## PbYBiZrO6 in Pc
HSE06 with spin-orbit coupling results
HSE06 overall share of conduction-band-edge spins along a single axis: 51 %
valence-band-edge valley splitting calculated with HSE06: 8 meV
HSE06+SOC band gap indirectness (E_dir − E_g): 0.07 eV

## Hg3 O2 in Cc, #9
HSE06 with spin-orbit coupling results
HSE06 overall share of conduction-band-edge spins along a single axis: 78 %
valence-band-edge valley splitting calculated with HSE06: 22 meV
HSE06+SOC band gap indirectness (E_dir − E_g): 0.48 eV